{"formula": "rhombohedral intermetallic Cu₈ZnIn₃", "sg": "R3m", "xc": "r2SCAN meta-GGA", "Cu 3d orbital occupancy per atom": 9.8, "occupied Cu 3d band center relative to the Fermi level [eV]": -3.03, "Zn 3d orbital occupancy per atom": 10, "occupied Zn 3d band center relative to the Fermi level [eV]": -7.51, "In 5s orbital occupancy per atom": 1.3, "occupied In 5s band center relative to the Fermi level [eV]": -5.87}
{"formula": "triclinic Ag₂GeAsSe₄", "sg": "P1", "xc": "r2SCAN meta-GGA", "Ag 4d orbital occupancy per atom": 9.8, "occupied Ag 4d band center relative to the Fermi level [eV]": -3.80, "Ge 4s orbital occupancy per atom": 1.8, "occupied Ge 4s band center relative to the Fermi level [eV]": -7.16, "Ge 4p orbital occupancy per atom": 2.1, "As 4s orbital occupancy per atom": 1.9}
{"formula": "La4ScZn", "sg": "P4/mmm", "xc": "r2SCAN meta-GGA", "Zn 3d orbital occupancy per atom": 9.9, "occupied Zn 3d band center relative to the Fermi level [eV]": -7.18}
{"formula": "B20 MnSi", "sg": "P2₁3", "xc": "r2SCAN meta-GGA", "Mn 3d orbital occupancy per atom": 6.0, "occupied Mn 3d band center relative to the Fermi level [eV]": -2.38, "Si 3p orbital occupancy per atom": 2.9, "occupied Si 3p band center relative to the Fermi level [eV]": -4.65}
{"formula": "BaEu2F8", "sg": "C2/m", "xc": "r2SCAN meta-GGA", "Ba 5p orbital occupancy per atom": 5.9, "centroid of the occupied Ba 5p PDOS (E_VBM = 0) [eV]": -9.71, "Eu 5d orbital occupancy per atom": 0.9, "centroid of the occupied Eu 5d PDOS (E_VBM = 0) [eV]": -3.38, "Eu 4f orbital occupancy per atom": 6.1, "centroid of the occupied Eu 4f PDOS (E_VBM = 0) [eV]": -0.54}
{"formula": "cubic CsMnF₃", "xc": "r2SCAN+U", "Cs 5p orbital occupancy per atom": 5.9, "centroid of the occupied Cs 5p PDOS (E_VBM = 0) [eV]": -6.08, "Mn 3d orbital occupancy per atom": 5.1, "centroid of the occupied Mn 3d PDOS (E_VBM = 0) [eV]": -1.45, "F 2p orbital occupancy per atom": 5.8, "centroid of the occupied F 2p PDOS (E_VBM = 0) [eV]": -3.24}
{"formula": "cubic double perovskite Ba₂HoTaO₆", "xc": "r2SCAN meta-GGA", "O 2p orbital occupancy per atom": 5.1, "centroid of the occupied O 2p PDOS (E_VBM = 0) [eV]": -1.70}
{"formula": "monoclinic Ac₂O(CN₂)₂", "sg": "C2/c", "xc": "r2SCAN meta-GGA", "Ac 6d orbital occupancy per atom": 1.1, "centroid of the occupied Ac 6d PDOS (E_VBM = 0) [eV]": -2.96, "Ac 5f orbital occupancy per atom": 0.4, "centroid of the occupied Ac 5f PDOS (E_VBM = 0) [eV]": -2.40, "C 2p orbital occupancy per atom": 1.9, "centroid of the occupied C 2p PDOS (E_VBM = 0) [eV]": -4.72}
{"formula": "monoclinic Na₂CeGeTe₄", "sg": "P2/m", "xc": "r2SCAN+rVV10", "Ce 5d orbital occupancy per atom": 2.2, "Ce 4f orbital occupancy per atom": 1.1, "centroid of the occupied Ce 4f PDOS (E_VBM = 0) [eV]": -0.84, "Ge 4s orbital occupancy per atom": 1.9, "centroid of the occupied Ge 4s PDOS (E_VBM = 0) [eV]": -6.67, "Ge 4p orbital occupancy per atom": 2.0}
{"formula": "Cs2La2PaS6", "sg": "C2/m", "xc": "r2SCAN+rVV10", "Cs 5p orbital occupancy per atom": 6.0, "centroid of the occupied Cs 5p PDOS (E_VBM = 0) [eV]": -9.71, "La 5d orbital occupancy per atom": 1.7, "La 4f orbital occupancy per atom": 0.2, "centroid of the occupied La 4f PDOS (E_VBM = 0) [eV]": -2.82, "Pa 6d orbital occupancy per atom": 2.3}
{"formula": "tetragonal intermetallic Pt₂CuSn", "sg": "P4/mmm", "xc": "r2SCAN meta-GGA", "Sn 5p orbital occupancy per atom": 2.7, "occupied Sn 5p band center relative to the Fermi level [eV]": -5.18}
{"formula": "triclinic C₁₈H₂₈N₄O₈", "sg": "P-1", "xc": "r2SCAN+rVV10", "N 2p orbital occupancy per atom": 3.7, "centroid of the occupied N 2p PDOS (E_VBM = 0) [eV]": -5.97}
{"formula": "orthorhombic Cs₂HfTe₃ (cesium hafnium telluride)", "sg": "Cmcm", "xc": "r2SCAN+rVV10", "Cs 5p orbital occupancy per atom": 6.0, "centroid of the occupied Cs 5p PDOS (E_VBM = 0) [eV]": -8.74, "Hf 5d orbital occupancy per atom": 2.8, "Te 5s orbital occupancy per atom": 1.8, "centroid of the occupied Te 5s PDOS (E_VBM = 0) [eV]": -10.33, "Te 5p orbital occupancy per atom": 4.8}
{"formula": "orthorhombic MnSn₂TeO₈", "sg": "Cmmm", "xc": "r2SCAN+U", "Mn 3d orbital occupancy per atom": 5.1, "occupied Mn 3d band center relative to the Fermi level [eV]": -3.03, "Sn 5s orbital occupancy per atom": 0.6, "occupied Sn 5s band center relative to the Fermi level [eV]": -8.77, "Sn 5p orbital occupancy per atom": 0.9, "occupied Sn 5p band center relative to the Fermi level [eV]": -6.23}
{"formula": "Cs2PdPt2S4", "sg": "Fmmm", "xc": "r2SCAN+rVV10", "S 3p orbital occupancy per atom": 4.6, "centroid of the occupied S 3p PDOS (E_VBM = 0) [eV]": -3.65}
{"formula": "trigonal K₃AcSb₂O₆", "sg": "P-3m1", "xc": "r2SCAN meta-GGA", "K 3p orbital occupancy per atom": 6.0, "centroid of the occupied K 3p PDOS (E_VBM = 0) [eV]": -12.69, "Ac 6d orbital occupancy per atom": 1.2, "centroid of the occupied Ac 6d PDOS (E_VBM = 0) [eV]": -2.30, "Ac 5f orbital occupancy per atom": 0.5, "centroid of the occupied Ac 5f PDOS (E_VBM = 0) [eV]": -1.69}
{"formula": "orthorhombic HfTaC (hafnium tantalum carbide)", "sg": "Pnma", "xc": "r2SCAN meta-GGA", "Hf 5d orbital occupancy per atom": 3.0, "occupied Hf 5d band center relative to the Fermi level [eV]": -2.56, "Ta 5d orbital occupancy per atom": 3.8, "occupied Ta 5d band center relative to the Fermi level [eV]": -2.70, "C 2p orbital occupancy per atom": 3.3, "occupied C 2p band center relative to the Fermi level [eV]": -4.14}
{"formula": "AgW2O2F9", "sg": "P2/c", "xc": "r2SCAN+rVV10", "Ag 4d orbital occupancy per atom": 10, "centroid of the occupied Ag 4d PDOS (E_VBM = 0) [eV]": -0.15, "W 5d orbital occupancy per atom": 2.9, "centroid of the occupied W 5d PDOS (E_VBM = 0) [eV]": -5.08, "O 2p orbital occupancy per atom": 4.5, "centroid of the occupied O 2p PDOS (E_VBM = 0) [eV]": -2.33}
{"formula": "orthorhombic Y₄Se₃S", "sg": "Cmmm", "xc": "r2SCAN meta-GGA", "Y 4d orbital occupancy per atom": 2.2, "Se 4p orbital occupancy per atom": 4.6, "occupied Se 4p band center relative to the Fermi level [eV]": -5.11, "S 3p orbital occupancy per atom": 4.5, "occupied S 3p band center relative to the Fermi level [eV]": -5.81}
{"formula": "orthorhombic TlLa₃O₆ (thallium lanthanum oxide)", "sg": "Cmc2₁", "xc": "r2SCAN meta-GGA", "Tl 6s orbital occupancy per atom": 0.8, "centroid of the occupied Tl 6s PDOS (E_VBM = 0) [eV]": -5.07, "Tl 6p orbital occupancy per atom": 0.8, "centroid of the occupied Tl 6p PDOS (E_VBM = 0) [eV]": -2.16, "La 5d orbital occupancy per atom": 1.1, "centroid of the occupied La 5d PDOS (E_VBM = 0) [eV]": -1.74}
{"formula": "Tl2TiCl2F4", "sg": "C2/m", "xc": "r2SCAN meta-GGA", "Tl 6s orbital occupancy per atom": 1.9, "centroid of the occupied Tl 6s PDOS (E_VBM = 0) [eV]": -2.40, "Tl 6p orbital occupancy per atom": 0.5, "centroid of the occupied Tl 6p PDOS (E_VBM = 0) [eV]": -2.80, "Ti 3d orbital occupancy per atom": 1.9, "centroid of the occupied Ti 3d PDOS (E_VBM = 0) [eV]": -4.02}
{"formula": "hexagonal Ti₅Sb₃S", "sg": "P6₃/mcm", "xc": "r2SCAN meta-GGA", "S 3p orbital occupancy per atom": 4.5, "occupied S 3p band center relative to the Fermi level [eV]": -5.90}
{"formula": "monoclinic Cu₂Ga₂Se₃S", "sg": "C2", "xc": "r2SCAN meta-GGA", "Cu 3d orbital occupancy per atom": 9.8, "centroid of the occupied Cu 3d PDOS (E_VBM = 0) [eV]": -1.88, "Ga 4s orbital occupancy per atom": 1.0, "centroid of the occupied Ga 4s PDOS (E_VBM = 0) [eV]": -8.08, "Ga 4p orbital occupancy per atom": 1.7, "Se 4p orbital occupancy per atom": 4.6}
{"formula": "monoclinic Li₄GeIrO₆", "sg": "C2", "xc": "r2SCAN meta-GGA", "Ge 4s orbital occupancy per atom": 0.6, "centroid of the occupied Ge 4s PDOS (E_VBM = 0) [eV]": -8.49, "Ge 4p orbital occupancy per atom": 0.9, "centroid of the occupied Ge 4p PDOS (E_VBM = 0) [eV]": -6.16, "Ir 5d orbital occupancy per atom": 6.8, "centroid of the occupied Ir 5d PDOS (E_VBM = 0) [eV]": -3.44}
{"formula": "rhombohedral Na₄La₃ScTe₈ (sodium lanthanum scandium telluride)", "sg": "R-3m", "xc": "r2SCAN+rVV10", "La 5d orbital occupancy per atom": 1.9, "La 4f orbital occupancy per atom": 0.2, "centroid of the occupied La 4f PDOS (E_VBM = 0) [eV]": -0.86, "Sc 3d orbital occupancy per atom": 1.6, "centroid of the occupied Sc 3d PDOS (E_VBM = 0) [eV]": -1.63, "Te 5s orbital occupancy per atom": 1.8}
{"formula": "tetragonal intermetallic U₂Pd₂In", "sg": "P4/mbm", "xc": "r2SCAN meta-GGA", "U 6d orbital occupancy per atom": 2.5, "occupied U 6d band center relative to the Fermi level [eV]": -2.56, "U 5f orbital occupancy per atom": 3.0, "occupied U 5f band center relative to the Fermi level [eV]": -0.52, "Pd 4d orbital occupancy per atom": 9.1, "occupied Pd 4d band center relative to the Fermi level [eV]": -3.80}
{"formula": "cubic intermetallic Sm₃Co₄Sn₁₃", "sg": "Pm-3n", "xc": "r2SCAN meta-GGA", "Sm 5d orbital occupancy per atom": 2.3, "occupied Sm 5d band center relative to the Fermi level [eV]": -2.85, "Co 3d orbital occupancy per atom": 8.1, "occupied Co 3d band center relative to the Fermi level [eV]": -1.68, "Sn 5s orbital occupancy per atom": 1.5, "occupied Sn 5s band center relative to the Fermi level [eV]": -7.31}
{"formula": "Ba2GaAl4Si3", "sg": "P-4m2", "xc": "r2SCAN meta-GGA", "Al 3p orbital occupancy per atom": 2.1, "occupied Al 3p band center relative to the Fermi level [eV]": -4.32, "Si 3p orbital occupancy per atom": 3.2, "occupied Si 3p band center relative to the Fermi level [eV]": -3.52}
{"formula": "triclinic C₁₀H₂₀I₂Si₂", "sg": "P-1", "xc": "r2SCAN+rVV10", "Si 3p orbital occupancy per atom": 1.9, "C 2p orbital occupancy per atom": 3.5, "H 1s orbital occupancy per atom": 0.6, "centroid of the occupied H 1s PDOS (E_VBM = 0) [eV]": -4.76, "I 5p orbital occupancy per atom": 5.0, "centroid of the occupied I 5p PDOS (E_VBM = 0) [eV]": -1.79}
{"formula": "Ba2Au3Ga4Al", "sg": "P-4m2", "xc": "r2SCAN meta-GGA", "Ga 4p orbital occupancy per atom": 2.5, "occupied Ga 4p band center relative to the Fermi level [eV]": -2.77, "Al 3p orbital occupancy per atom": 2.2, "occupied Al 3p band center relative to the Fermi level [eV]": -3.33}
{"formula": "triclinic KFe(NO₃)(PO₄)", "sg": "P-1", "xc": "r2SCAN+U", "N 2p orbital occupancy per atom": 1.8, "centroid of the occupied N 2p PDOS (E_VBM = 0) [eV]": -8.10, "O 2p orbital occupancy per atom": 4.8, "centroid of the occupied O 2p PDOS (E_VBM = 0) [eV]": -3.04}
{"formula": "monoclinic Ba₂Pd₆SnSi (barium palladium tin silicide)", "sg": "C2/m", "xc": "r2SCAN meta-GGA", "Ba 5p orbital occupancy per atom": 6.0, "occupied Ba 5p band center relative to the Fermi level [eV]": -13.60, "Pd 4d orbital occupancy per atom": 9.5, "occupied Pd 4d band center relative to the Fermi level [eV]": -2.91, "Sn 5s orbital occupancy per atom": 1.4, "occupied Sn 5s band center relative to the Fermi level [eV]": -7.94}